Simulation summary

Task: estimate the revPBE result for aluminium orthophosphate (AlPO₄) (space group I4̄) (+2.4% uniaxial strain along [110], other dimensions held).
Answer: electron effective mass 0.58 m_e

Task: estimate the GGA-PBE result for strontium aluminum tantalate (Sr₂AlTaO₆) (space group P4/mmm) (remark: doubtful).
Answer: electron effective mass 0.42 m_e